DFT results

crystal & functional & remark & result \\
\hline
CdS(000$\bar{1}$) contacted by Co & r²SCAN with HSE06 band edges & this method failed a lab check: a barrier's change between two contacts on one III–V crystal; this method failed a lab check: a barrier's change between two nitrides or other such compounds on Si or Ge & barrier height Φ$_{Bn}$ 0.38 eV; barrier height Φ$_{Bp}$ 1.78 eV \\
W(110) on CaF2(111) (fluorite structure) & r²SCAN+rVV10 with HSE06 band edges & - & barrier height Φ$_{Bn}$ 3.55 eV \\
Sb(0001) on Li2O(111) (antifluorite structure) & r²SCAN+rVV10 with HSE06 band edges & - & barrier height Φ$_{Bn}$ 5.38 eV \\
ML phosphorene on an Au(111) electrode & r²SCAN+rVV10 with HSE06 band edges & this method failed a lab check: a barrier's change between two contacts, against spectra & barrier height Φ$_{Bn}$ 0.592 eV; barrier height Φ$_{Bp}$ 0.926 eV \\
Si(100) contacted by MoSi$_{2}$, with Zr segregation & r²SCAN with HSE06 band edges & this method failed its lab check & barrier height Φ$_{Bn}$ 0.52 eV; barrier height Φ$_{Bp}$ 0.60 eV \\
GaN(0001) contacted by Be & r²SCAN with HSE06 band edges & this method failed its lab check & barrier height Φ$_{Bn}$ 1.16 eV; barrier height Φ$_{Bp}$ 2.00 eV \\
diamond(110) contacted by ScIn$_{3}$ & r²SCAN with HSE06 band edges & this method failed its lab check & barrier height Φ$_{Bn}$ 4.10 eV; barrier height Φ$_{Bp}$ 1.20 eV \\
Zn(0001) deposited on Si-terminated La$_{2}$SiO$_{5}$(010) & r²SCAN+rVV10 with HSE06 band edges & - & barrier height Φ$_{Bn}$ 2.07 eV \\
PtSe$_{2}$(0001) contact on Cu$_{2}$CdGeTe$_{4}$(001) & r²SCAN+rVV10 with HSE06 band edges & this method failed a lab check: a barrier's change between two metals on one substrate & barrier height Φ$_{Bn}$ 0.41 eV; barrier height Φ$_{Bp}$ 0.12 eV \\
Pd$_{5}$B$_{2}$(100) contact on AgInSe$_{2}$(101) & r²SCAN+rVV10 with HSE06 band edges & this method failed a lab check: a barrier's change between two metals on one substrate & barrier height Φ$_{Bn}$ 0.28 eV; barrier height Φ$_{Bp}$ 0.61 eV \\
Zr$_{5}$Si$_{3}$(10$\bar{1}$0) contact on AuBr(001) & r²SCAN+rVV10 with HSE06 band edges & this method failed a lab check: a barrier's change between two metals on one substrate & barrier height Φ$_{Bn}$ 2.21 eV; barrier height Φ$_{Bp}$ 0.30 eV \\
GaAs/a-Y$_{2}$O$_{3}$ interface & r²SCAN with hybrid band edges & a learned potential made the glass; this method failed its lab check & conduction band offset (CBO, barrier for electrons) 1.771 eV; valence band offset (VBO, barrier for holes) 2.461 eV \\